First-principles data

Q: What does HSE06 hybrid DFT give for CsRbK2I4 in P2/m (at 2 GPa)?
A: The calculated minimum direct band gap is 5.145 eV.

Task: estimate the HSE06 hybrid DFT result for zinc-blende SiGe in F-43m (+2.4% shear strain between [001] and [110]).
Answer: calculated minimum direct band gap 2.433 eV, ΔE vs. the undeformed cell 2.967 meV atom⁻¹ and shear stress component 1.864 GPa

Task: estimate the HSE06+D3(BJ) result for C6N6O3 in P63/m (at 4 GPa).
Answer: calculated minimum direct band gap 3.288 eV

Task: estimate the rev-vdW-DF2 result for SnSi<sub>7</sub> in I-42m, #121 (-2% biaxial strain parallel to (001)).
Answer: calculated minimum direct band gap 0.675 eV

Task: estimate the r²SCAN+D3(BJ) result for In2BiSbS2 in Cm.
Answer: calculated minimum direct band gap 1.256 eV

Experimentally, AgGaS2 (I-42d) has a band gap of 2.76 eV (298 K).
Q: What does DFT-LDA give for chalcopyrite silver gallium sulfide in I-42d, #122?
A: The calculated minimum direct band gap is 0.875 eV.

Task: estimate the DD-r²SCANH result for Sn<sub>2</sub>Ge<sub>3</sub>S<sub>2</sub>Te<sub>3</sub> in Cm, #8.
Answer: calculated minimum direct band gap 0.825 eV

Task: estimate the TASK result for InY<sub>5</sub>N<sub>6</sub> in P2/m, #10 (+2.4% biaxial strain parallel to (010)).
Answer: calculated minimum direct band gap 1.541 eV

Task: estimate the r2SCAN meta-GGA result for 2H-tungsten ditelluride ([0001] axis strained by +1.6%, remaining dimensions unchanged).
Answer: calculated minimum direct band gap 1.092 eV

Q: What does HSE06 hybrid DFT give for Be2HgS4Zn in Cm (same cell size and shape as Be2HgZnSe4)?
A: The calculated minimum direct band gap is 2.358 eV.

Q: What does revPBE0+SOC give for CdThNAs in R-3m, #166 (under uniaxial strain of -0.75% in the [11-20] direction)?
A: The calculated minimum direct band gap is 1.735 eV, the ΔE vs. the undeformed cell is 0.468 meV atom⁻¹ and the longitudinal stress in uniaxial tension (+) or compression (−) is -0.942 GPa.

Q: What does revM11 give for Zn<sub>4</sub>SSe<sub>3</sub> in Cm, #8?
A: The calculated minimum direct band gap is 7.275 eV.

Q: What does r2SCAN meta-GGA give for Mg2Hg2SSeTe2 in Cmm2?
A: The calculated minimum direct band gap is 0.818 eV.

Task: estimate the r2SCAN meta-GGA result for YAlO<sub>3</sub> (yttrium orthoaluminate) in R-3, #148.
Answer: calculated minimum direct band gap 5.391 eV

Task: estimate the HISS result for scheelite strontium tungstate.
Answer: calculated minimum direct band gap 6.859 eV

Q: What does TASK give for Na<sub>2</sub>KBP<sub>2</sub> in I4/mmm, #139?
A: The calculated minimum direct band gap is 3.179 eV.

Task: estimate the evGW@r²SCAN result for K2ZrBr5I in I4mm.
Answer: calculated minimum direct band gap 5.675 eV

Task: estimate the vdW-DF-cx result for BGaAlP<sub>3</sub> in P3m1, #156.
Answer: calculated minimum direct band gap 1.022 eV

Task: estimate the DFT-LDA result for Sr<sub>3</sub>BaH<sub>4</sub>N<sub>4</sub> in Imm2, #44.
Answer: calculated minimum direct band gap 1.274 eV

Task: estimate the RS-DDH result for LuSbI<sub>6</sub> in C2, #5 (ε<sub>biax</sub> = +2% in the (001) plane, all other strains zero).
Answer: calculated minimum direct band gap 3.614 eV

Experimentally, InGaO3 (β-Ga2O3 type, C2/m) has a band gap of 3.3 eV (approximate).
Q: What does optB86b-vdW give for hexagonal InGaO3 in P63/mmc?
A: The calculated minimum direct band gap is 1.692 eV.

Task: estimate the vdW-DF2 result for K2SeCl4 in I4/mmm (on the lattice of K2TeCl4).
Answer: calculated minimum direct band gap 1.817 eV

In experiments on Cu2SrO2 (I41/amd), the band gap is 3.2 eV (p-type).
Task: estimate the TM result for Cu<sub>2</sub>SrO<sub>2</sub> in I4<sub>1</sub>/amd, #141 ([001] axis strained by +2%, remaining dimensions unchanged).
Answer: calculated minimum direct band gap 1.685 eV

Measurements on Sc2Se3 (Fddd) find a band gap of 2.13 eV.
Task: estimate the HSE06 hybrid DFT result for Sc<sub>2</sub>Se<sub>3</sub> (scandium(III) selenide) in Immm, #71.
Answer: calculated minimum direct band gap 2.212 eV